compound; case; functional; remark; d_short(Si-O) of the reacting pairs at the TS [Å]; longer active Si-O distance in the transition state [Å]; reacting Mo–O bond distance at the saddle point [Å]
native oxide of molybdenum, modeled as amorphous MoO3 with 4.1 OH per nm²; "reaction O-[C4H12NSi]* + MoO2Cl2 → O-MoOCl2(O[C4H12NSi])* at a full inhibitor layer of bis(dimethylamino)dimethylsilane (bound by SiMe2(NMe2)2 + H* → SiC4H12N* + C2H7N; 2.0 per nm²), surface cell area 1.46 nm²"; r2SCAN+rVV10; one patch of a glass that a learned potential made; 1.89; 1.97; 2.18
amorphous SiO2 with 4.1 OH per nm²; "reaction O-[C10H23Si]* + MoO2Cl2 → O-MoOCl2(O[C10H23Si])* at a full inhibitor layer of (dimethylamino)dimethyl(octyl)silane (bound by SiMe2(nOct)(NMe2) + H* → SiC10H23* + C2H7N; 2.8 per nm²), less one molecule per cell,, 1.45 nm² cell"; r2SCAN+rVV10; "one patch of a glass that a learned potential made; the reference layer relaxed to a lower form; the slab has a lower form"; 1.92; 2.17; 2.28